1. reconstruction of clean monoclinic HfO2(001) in which 2 Cl were then put in place of O at 5.7 per nm², recoil ejection of HfCl from the surface, kick along the outward normal to the group HfCl as a whole, which has 2 Hf-O and 3 Hf-Cl bonds to the surface and whose Hf lies 2.26 Å below the highest atom, 1.06 nm² cell at 0 K: r2SCAN (remark: on a coarse k-mesh that may miss the band edges) calculated initial band gap of the slab (before the kick) 4.28 eV